Computed values

With transition-state theory on HSE06-D3(BJ)//r²SCAN+rVV10, we obtain for the reaction Cl* + H* → HCl(g) (recombinative desorption) at neighbouring atoms of two dimers in one row (Ge-Cl and Ge-H) on otherwise bare Ge(001)-2×1 with one C atom paired with the first atom in its dimer (surface supercell of 2.56 nm²) (remark: r2SCAN+rVV10 missed its lab check on barriers) a log10 of the rate constant of crossing the barrier in s⁻¹ (300 °C) of -0.9, a log10 of the rate constant of crossing the barrier in s⁻¹ (400 °C) of 1.2 and a log10 of the rate constant of crossing the barrier in s⁻¹ (500 °C) of 2.7.
Calculations on gaseous GaH3(py) (name: trihydrido(pyridine)gallium) with ωB97M-V//ωB97X-D3(BJ) yield a change in the cation's energy on relaxing from the neutral's geometry of -1.01 eV and a change in the anion's energy on relaxing from the neutral's geometry of -0.27 eV.
Calculations on electron-attachment-induced SH loss from gas-phase B(SH)3 giving B(SH)2⁻ with ωB97M-V//ωB97X-D3(BJ) (remark: not checked against measurements) yield a thermochemical threshold energy at 0 K of 3.20 eV.
With DD-r²SCAN + one-dimensional multiphonon theory with HSE06 coupling, we obtain for vanadium (V, which isn't a vacancy) on In's site in bixbyite In2O3 in Ia-3 (on the In site with 6 O neighbours at a mean 2.19 Å, net spin 0 μB at charge +2 and 1 μB at charge +1) (remark: other routes probably dominate; such values missed their lab check badly, and real capture can be far faster) a direct multiphonon capture cross-section at 300 K (electron capture at charge +2) of 2.4e-17 cm².
Calculations on Sn replacing Zr in monoclinic ZrO2 (ground-state configuration in each charge state) with DD-r²SCAN (remark: the supercell may bias an open shell's anisotropy; not checked against measurements) yield a slope of the formation energy with tensile biaxial strain in the (001) plane (charge +1, Fermi level at the valence band top) of 34 meV/% and a slope of the formation energy with tensile strain under uniaxial stress along [100] (charge +1, Fermi level at the valence band top) of 14 meV/%.
Calculations on CuCl* + * → Cu* + Cl* on Al-terminated θ-CuAl2(001), with * a surface site with harmonic transition-state theory on RPBE//rev-vdW-DF2 (remark: the surface itself rearranges; no saddle, as the path falls straight to the products) yield a log10 of the forward rate constant in s⁻¹ (200 °C) of 9.5, a log10 of the forward rate constant in s⁻¹ (300 °C) of 10.1, a log10 of the forward rate constant in s⁻¹ (400 °C) of 10.4, a log10 of the backward rate constant in s⁻¹ (300 °C, per site at unit coverages) of 10.3 and a log10 of the reaction probability per collision from the gas (300 °C) of 0.0.
Calculations on As replacing O in β-Ga2O3 in C2/m (O site, CN = 3 (Ga), d_avg = 1.91 Å, M = 1 μB (q = +2), 0 μB (q = +1), metastable at q = +1) with HISS (remark: one charge is never the lowest (negative U); the host also self-traps holes; such values missed their lab check) yield an emission width at 0 K (hole capture at charge +1) of 0.51 eV.
With harmonic transition-state theory on RPBE//rev-vdW-DF2, we obtain for the reaction chain-C6* → CCCCC* + C* on Ru/Si-terminated CsCl-type RuSi(110) (chain-C6: a chain of bare carbon atoms) (remark: the surface itself rearranges; a much lower path may exist) a log10 of the forward rate constant in s⁻¹ (200 °C) of -8.6, a log10 of the forward rate constant in s⁻¹ (300 °C) of -4.8, a log10 of the forward rate constant in s⁻¹ (400 °C) of -2.2 and a log10 of the backward rate constant in s⁻¹ (300 °C, per site at unit coverages) of 2.3.
With hybrid DFT (HSE06), we obtain for an adatom of H on free-standing monolayer WS2 (2H) under 2% biaxial compression (remark: not checked against measurements) a binding energy of the free neutral atom to the sheet (positive if bound) of 0.29 eV.
Calculations on a Fe interstitial in monoclinic HfO2 in P2_1/c (charge 0, spin 1, about C1 symmetry, nucleus: O with 1 Fe at 2.02 Å and 3 Hf at 2.11 to 2.17 Å, 2.02 Å from the atom with the most spin) with r²SCAN on HSE06 geometries yield a quadrupole coupling eQVzz/h of ¹⁷O of -1.77 MHz and a net spin on the atom (in its Voronoi cell) of 0.027 electrons.
With ωB97M-V/SMD//B3LYP-D4 with no outer waters, we obtain for [Bi(NH2OH)(H2O)7]³⁺ in aqueous solution (dodecahedral, singlet, ligand bound by 1 O on N, protonated at amine N; ligand, in any protonation state: hydroxylamine) an intrinsic atomic orbital charge on Bi of 1.82 e, an intrinsic atomic orbital charge on the NH2OH ligand of 0.24 e, a mean intrinsic atomic orbital charge per water ligand of 0.13 e and an intrinsic atomic orbital charge on the most positive H of 0.436 e.
With a collision-limit estimate on ωB97M(2)//PBE0-D3(BJ), we obtain for the gas-phase reaction Cu(NEt2) → Cu + NEt2 (remark: not checked against measurements) a log10 of an upper bound on the high-pressure rate constant in s⁻¹ (200 °C) of -6.5, a log10 of an upper bound on the high-pressure rate constant in s⁻¹ (300 °C) of -2.5 and a log10 of an upper bound on the high-pressure rate constant in s⁻¹ (400 °C) of 0.3.
Calculations on HCOOH(a) → COOH(a) + H(a) on the Ru(10-11) facet with RPBE//rev-vdW-DF2 (remark: not checked against measurements) yield a reaction energy (each species adsorbed separately) of -0.85 eV.
With LAK on r²SCAN geometries, we obtain for an O atom (bonded to 2 In and 1 Ga; 2.61 Å from the defect) at an O vacancy holding one H (charge +1; as H on metal; the missing O was bonded to 4 In; nearest metals In at 2.1 Å, In at 2.3 Å, In at 2.3 Å, In at 2.5 Å and Ga at 3.5 Å) in amorphous In-Ga-Zn oxide (In:Ga:Zn = 3:1:2) (remark: such values missed their lab check; a learned potential made the glass) a quadrupole coupling C_Q of ¹⁷O of 5.05 MHz.
Calculations on a C atom (in C4MoO4; bonded to O and Mo; one of 3 alike) of reacted Mo(CO)6 (split into C4MoO4 (on Ir) and 2 × CO (on Ir)) on adsorbate-free Ir(111) (adsorbed at an areal density of 0.98/nm²) with r²SCAN ΔSCF on r²SCAN+rVV10 geometries (remark: its lab check passed, but had no case like this; other products may be lower) yield a core-level C 1s binding energy (from the Fermi level, calibrated to one measured line) of 285.56 eV.
Calculations on Ge-doped layered hexagonal Al0.75Sc0.25N with charge-compensating cation vacancies (Ge on 12.5%, vacancies on 4.17% of cation sites), layers held flat (stress-free, Al28Sc12Ge6N48 SQS supercell, one configuration) with DFT (r2SCAN) (remark: not checked against measurements) yield a lattice constant a of 3.404 Å and a lattice constant c of 4.306 Å.
With DFT (r2SCAN), we obtain for self-trapped holes (a peroxide at charge +2) in amorphous InGaZnO4 of low density (4.75 g/cm³) (on atoms within a few Å of an O site at the top of the valence band, originally bonded to Zn at 1.92 Å, Zn at 1.94 Å, In at 2.12 Å) (remark: a learned potential made the glass; not checked against measurements, and a related check on crystals missed; a single hole may be bound too weakly; one site in one model; includes a lasting rearrangement of the glass; the holes would rather be in the valence band) an effective correlation energy U of -0.09 eV.
Calculations on the gas-phase electron-impact dissociative ionization e + CF3CF=CH2 → F⁺ + CH2CFCF2 + 2e (parent molecule: 2,3,3,3-tetrafluoropropene) with ωB97M-V//ωB97X-D3(BJ) yield a thermochemical threshold energy at 0 K of 22.43 eV.
With PBE0-D3(BJ) on r²SCAN+rVV10 geometries, we obtain for the reaction C=C + H2O → C(OH)-CH of one molecule with one C=C bond in hydrogenated amorphous carbon (a-C:H) with 36% H (modelled as C96H54) (at one 1.37 Å bond picked for a low product, with the attacked C bonded to 1 H and 2 C, and the double bond's other C to 3 C at angles of 108° and 127° to the bond) (remark: not checked against measurements; the glass is a bond-switching model) an energy of the molecule beside the bond before it reacts (relative to the free gas and the empty glass) of -0.32 eV.
With RPBE ΔSCF on r²SCAN+rVV10 geometries, we obtain for a Si atom (bonded to 2 H) of gaseous silylene (SiH2) (isolated gas-phase molecule) a core-level Si 2p3/2 binding energy (from the vacuum level, calibrated to one measured line) of 108.30 eV and a core-level Si 2p3/2 binding-energy shift (relative to Si bonded to 4 H in gaseous SiH4) of 1.20 eV.
With DFT (PBEsol), we obtain for Ge-doped Pca21 ZrO2, 6.25% of cation sites, with (010)-layered dopants occupying adjacent cation planes in sequence (stress-free Zr30Ge2O64 supercell, uniform ferroelectric switching through the tetragonal phase) (remark: not checked against measurements) a switching barrier of 4.4 meV per formula unit, an energy of the reversed state relative to the start, with the dopants left in place of 0.4 meV per formula unit and a spontaneous polarization (half the charge switched along c) of 44.2 μC/cm².
With optB88-vdW//rev-vdW-DF2, we obtain for C2H2 adsorbed on Si-terminated MnP-type RhSi(011) (axes b < a < c) (remark: the same calculation in rev-vdW-DF2 missed its lab check on binding energies) a harmonic free energy of adsorption at 10 Pa (200 °C) of -0.84 eV, a harmonic free energy of adsorption at 10 Pa (300 °C) of -0.57 eV and a harmonic free energy of adsorption at 10 Pa (400 °C) of -0.31 eV.
Calculations on the reaction Mo(CO)6 → Mo(CO)5* + CO* at a full inhibitor layer of 1-hexyne (bound by BuCCH → C6H9* + ½ H2; 5.9 per nm²) on clean molybdenum (110) surface (supercell area of 1.54 nm²) with rev-vdW-DF2//r²SCAN+rVV10 (remark: not checked against measurements; from a constrained structure, not a true saddle) yield a transition-state energy (relative to the separated reactants) of 5.65 eV, an activation barrier (from the adsorbed state) of 5.92 eV and a shift of the transition-state energy by the inhibitor (inhibited less uninhibited surface, each at its best site) of 10.27 eV.
Calculations on the gas-phase ion-pair formation e⁻ + As(SiMe3)Cl2 → AsCl2⁻ + SiMe3⁺ + e⁻ with ωB97M-V//ωB97X-D3(BJ) (remark: not checked against measurements; a ground state's spin is unsure) yield a thermochemical threshold energy at 0 K of 7.09 eV.
With hybrid DFT (HSE06), we obtain for Y adatom on free-standing monolayer h-BN (remark: such values missed their lab check) a transition level above valence band (+2/+1) of -0.56 eV, a transition level relative to the vacuum level (+2/+1) of -7.13 eV, a transition level above valence band (+1/0) of 2.68 eV and a transition level relative to the vacuum level (+1/0) of -3.88 eV.
Calculations on an O atom (in C5HF6O2; bonded to C, and to Al of the surface; one of 2 alike) of reacted hexafluoroacetylacetone (enol) (split into C5HF6O2 (on Al) and H (on O)) on clean α-Al2O3(0001) (adsorbed at an areal density of 0.73/nm²) with PBEsol ΔSCF on r²SCAN+rVV10 geometries (remark: not checked against measurements; other products may be lower; less sure, as electrons probably drifted into a level that the hole pulls down) yield a core-level O 1s binding-energy shift (relative to O bonded to C in gaseous Hhfac) of -0.48 eV.
Calculations on one iron atom on a suspended hexagonal BN single layer with one nitrogen monovacancy with RPBE on r²SCAN+rVV10 geometries (remark: not checked against measurements; leaving the opening costs more) yield a barrier to pass through the sheet from where it lands (from above) of 3.18 eV and a barrier to pass through the sheet from where it lands (from below) of 3.18 eV.
With LAK ΔSCF on r²SCAN geometries, we obtain for an O atom (neighbours Zn at 1.86 Å (which has 3 O), Ga at 1.90 Å (4 O), Zn at 1.99 Å (4 O), Zn at 2.07 Å (3 O); 2.73 Å from the defect) at an O vacancy holding one H (charge +1; as H on metal; the missing O was bonded to 1 Ga and 2 Zn; nearest metals Ga at 1.8 Å, Zn at 1.9 Å, Zn at 2.3 Å, Zn at 2.6 Å and Ga at 3.3 Å) in amorphous 1:3:6 indium-gallium-zinc oxide (remark: not checked against measurements; a learned potential made the glass; without the cell's charged background, about 0.2 eV higher per unit of positive charge) a core-level O 1s binding-energy shift (relative to its element's mean in the defect-free film) of 0.86 eV.
With a collision-limit estimate on ωB97M(2)//PBE0-D3(BJ) with Lindemann falloff, we obtain for the gas-phase reaction CH3F → CH2F + H (remark: not checked against measurements) a log10 of an upper bound on the rate constant in s⁻¹ (300 °C, in 100 Pa of N2) of -25.2.
With rev-vdW-DF2, we obtain for solid Ga2(C3H7S)6 (C3H7S has SMILES CC(C)[S-]) (molecular crystal, space group P-1, 1 formula unit per primitive cell, hypothetical packing copied from the Al analogue, an ordered model of a disordered crystal) a mean Ga-S bond length of 2.312 Å, a shortest intermolecular H-H contact of 2.12 Å, a shortest intermolecular S-H contact of 2.81 Å and a shortest intermolecular C-H contact of 2.91 Å.
Calculations on the reaction Hf(NEtMe)4 → C12H31HfN4* + H* (by C-H scission; Hf(NEtMe)4 = tetrakis(ethylmethylamido)hafnium) at a full inhibitor layer of acetylacetone (enol) (bound by Hacac → C5H7O2* + ½ H2; 2.7 per nm²), less one molecule per cell, on clean tungsten (110) surface (at a gas pressure of 10 Pa, in a 1.48 nm² simulation cell) with transition-state theory on r²SCAN+rVV10 (remark: not checked against measurements; an unconfirmed saddle; with estimated vibrations) yield a Arrhenius activation energy of the reaction from the adsorbed state (250 °C) of 0.39 eV, a log10 of the prefactor of the reaction from the adsorbed state in s⁻¹ (250 °C) of 9.4, a log10 of the rate constant of the reaction from the adsorbed state in s⁻¹ (250 °C) of 5.7 and a log10 of the reaction probability per collision (250 °C) of -5.5.
Calculations on the dipolar dissociation (DD) channel e⁻ + InBr3(CO) → Br⁻ + [InBr2(CO)]⁺ + e⁻ (gas phase) with CCSD(T)//ωB97X-D3(BJ) (remark: not checked against measurements) yield a thermochemical threshold energy at 0 K of 7.47 eV.